Calculated properties

We ran optPBE-vdW on the (10-10) surface plane of Al1 Cu2 Ti1 (space group P6_3/mmc, #194) (t_film = 3.5 Å) and found that its density of states within about 0.2 eV of the Fermi level is 1.188 states/eV per atom.

When Ca2PtAu (space group Amm2) is calculated with LDA, the density of states within about 0.2 eV of the Fermi level is 0.351 states/eV per atom and the mean Fermi velocity is 6.735 10⁵ m/s.

We ran r2SCAN+SOC on Cu1 Hf2 Pd1 (space group P4/mmm, #123) and found that its density of states within about 0.2 eV of the Fermi level is 0.836 states/eV per atom and its mean Fermi velocity is 3.348 10⁵ m/s.

When the (100) surface of La2Rh2Pd (space group Immm) (6.9 Å film) is calculated with r2SCAN+SOC, the density of states within about 0.2 eV of the Fermi level is 0.779 states/eV per atom.

We ran SG4 on Al6 Cu3 Rh1 (space group P3m1, #156) and found that its density of states within about 0.2 eV of the Fermi level is 0.187 states/eV per atom.

When a slab model of the (101) surface of Ga10 La2 Pd1 (slab thickness of about 13 Å, indexed in the ordered cell, Ga atoms nearest the surface replaced with In) is calculated with HSE06, the density of states within about 0.2 eV of the Fermi level is 0.258 states/eV per atom.

We ran HSE06 on the (010) surface plane of Co6 Fe1 Mn5 (space group Cmmm, #65) (t_film = 6.0 Å) and found that its density of states within about 0.2 eV of the Fermi level is 0.177 states/eV per atom, its spin polarisation near the Fermi level is 44.99 % and its largest spin moment on one atom is 3.913 μB.

We ran PBEsol on the (001) surface plane of Al4 Mo1 Ti1 (space group Imma, #74) (t_film = 12.1 Å) and found that its density of states within about 0.2 eV of the Fermi level is 0.619 states/eV per atom and its largest spin moment on one atom is 0.000 μB.

When CoNi3Cu2 (space group P3m1) is calculated with HISS, the density of states within about 0.2 eV of the Fermi level is 0.190 states/eV per atom and the spin polarisation near the Fermi level is 3.10 %.

When the (10-10) surface of TiPdIn (space group P-62m) (4.4 Å film) is calculated with HSE06, the density of states within about 0.2 eV of the Fermi level is 0.262 states/eV per atom, the spin polarisation near the Fermi level is 37.68 % and the largest spin moment on one atom is 0.828 μB.

When the (100) surface plane of Ca1 Ge6 Mn4 (space group I-42m, #121) (t_film = 9.5 Å) is calculated with PBEsol, the density of states within about 0.2 eV of the Fermi level is 0.708 states/eV per atom, the spin polarisation near the Fermi level is -14.55 % and the largest spin moment on one atom is 3.298 μB.

When Hf4AuZnN2 (space group P-6m2) is calculated with r²SCAN, the density of states within about 0.2 eV of the Fermi level is 0.418 states/eV per atom.

We ran r²SCAN on the (010) surface plane of Ir1 La2 Pd1 (space group Amm2, #38) (t_film = 3.9 Å) and found that its density of states within about 0.2 eV of the Fermi level is 0.781 states/eV per atom.

When Bi1 Cs2 F6 (space group P-3m1, #164) is calculated with PBEsol (remark: doubtful: the average over energy may be far from the value at the Fermi level itself, and can even change the other way), the density of states within about 0.2 eV of the Fermi level is 0.566 states/eV per atom.

When the (10-11) surface plane of AlB2-type scandium diboride (t_film = 17.1 Å) is calculated with r²SCAN, the density of states within about 0.2 eV of the Fermi level is 0.286 states/eV per atom.

We ran PBEsol on the (001) surface plane of Cu2 In2 Sn1 (space group C2/c, #15) (t_film = 5.7 Å) and found that its density of states within about 0.2 eV of the Fermi level is 0.427 states/eV per atom.

We ran AM05 on the (001) surface plane of O4 Sc4 Se4 Ti1 (space group C2/m, #12) (t_film = 16.2 Å) and found that its density of states within about 0.2 eV of the Fermi level is 0.084 states/eV per atom.

When Zr2TaSe5Te (space group Cm) is calculated with optPBE-vdW, the density of states within about 0.2 eV of the Fermi level is 0.402 states/eV per atom.

When the (001) surface plane of Au3 Sc1 (space group Pmmn, #59) (t_film = 10.0 Å) is calculated with HSE06, the density of states within about 0.2 eV of the Fermi level is 0.347 states/eV per atom.

When Hf3 In2 Pd1 Pt2 Zn1 (space group Amm2, #38) is calculated with HSE06, the density of states within about 0.2 eV of the Fermi level is 0.202 states/eV per atom.

When a slab model of the (10-11) surface of Pt1 Rh1 (~9 Å slab cut parallel to the {533} planes of the cubic parent structure) is calculated with PBEsol, the density of states within about 0.2 eV of the Fermi level is 1.776 states/eV per atom.

When a (100) film of Rh3Sn4 (about 12 Å thick, with Ni for the outermost Rh) is calculated with PBEsol, the density of states within about 0.2 eV of the Fermi level is 0.579 states/eV per atom.

When Ga1 I1 Y1 (space group P-3m1, #164) is calculated with rSCAN, the density of states within about 0.2 eV of the Fermi level is 0.208 states/eV per atom.

When Au2 Rh1 Y1 (space group I-4m2, #119) is calculated with r²SCAN, the density of states within about 0.2 eV of the Fermi level is 0.360 states/eV per atom and the mean Fermi velocity is 5.630 10⁵ m/s.